Calculated properties

amorphous HfO₂ with 6.7×10¹⁴ F atoms/cm², reaction Hf(acac)3* + F* + Hacac(g) → Hf(acac)4* + HF(g) at a top Hf atom (originally bonded to 5 F and 1 O), periodic surface cell, 1.19 nm² in area
functional: ωB97M-V//r2SCAN+rVV10
remark: not checked against measurements; a state may be metastable; crowded by its periodic images; one patch of a glass that a learned potential made; the surface is metastable, as it has a lower form
reaction energy of the ligand uptake step: 0.05 eV

α-AlF₃(011̄2) at the pentacoordinated surface site, reaction Al(NMe2)2* + F* + Ga(NMe2)3(g) → Al(NMe2)3* + GaF(NMe2)2(g) at a top Al atom (originally bonded to 5 F), periodic surface cell, 1.92 nm² in area
functional: r2SCAN+rVV10
remark: not checked against measurements; a state may be metastable
reaction energy of the ligand uptake step: 0.66 eV

β-ZrF4(100), reaction Zr(NMe2)* + F* + HNMe2(g) → Zr(NMe2)2* + HF(g) at a top Zr atom (originally bonded to 6 F), 1.54 nm² cell
functional: RPBE//r2SCAN+rVV10
remark: not checked against measurements; a state may be metastable
reaction energy of the ligand uptake step: 1.87 eV

ZnF₂ (110) surface, reaction Zn* + F* + H2(g) → ZnH* + HF(g) at a top Zn atom (originally bonded to 5 F), periodic surface cell, 1.65 nm² in area
functional: r2SCAN+rVV10
remark: not checked against measurements; a state may be metastable
reaction energy of the ligand uptake step: 1.38 eV

β-ZrF4(-111), reaction Zr(hfac)2* + F* + Hhfac(g) → Zr(hfac)3* + HF(g) at a top Zr atom (originally bonded to 6 F), 1.80 nm² cell
functional: HSE06-D3(BJ)//r2SCAN+rVV10
remark: not checked against measurements; a state may be metastable
reaction energy of the ligand uptake step: 0.20 eV

GaF3(01-12) at its fivefold site, reaction Ga* + F* + CH3OH(g) → Ga(OCH3)* + HF(g) at a top Ga atom (originally bonded to 5 F), 2.01 nm² cell
functional: rev-vdW-DF2//r2SCAN+rVV10
remark: not checked against measurements
reaction energy of the ligand uptake step: -0.28 eV

fluorinated wz-ZnO(101̄0), 11.9 F nm⁻², reaction Zn* + CH3CN(g) → Zn(CH3CN)* at a top Zn atom (originally bonded to 4 F and 1 O), periodic surface cell, 1.34 nm² in area
functional: HSE06-D3(BJ)//r2SCAN+rVV10
remark: not checked against measurements; the surface is metastable, as it has a lower form
reaction energy of the ligand uptake step: -0.88 eV

YF3(010), reaction YCl2* + F* + SiCl4(g) → YCl3* + SiFCl3(g) at a top Y atom (originally bonded to 8 F), 1.66 nm² cell
functional: r2SCAN+rVV10
remark: not checked against measurements
reaction energy of the ligand uptake step: -0.40 eV